r²SCAN+U+rVV10 predicts that BiCu₂O₃ (space group P2₁/m) has a formation energy per atom of -0.92 eV atom⁻¹.